DFT results

r2SCAN on HSE06 geometries gives Ga-site Ta in zinc blende GaAs (+1 charge state, electron spin 1/2, approximately tetragonal (D$_{2d}$) center) a total arsenic spin population of 0.06 electrons, a total gallium spin population of 0.15 electrons and a total tantalum spin population of 0.79 electrons.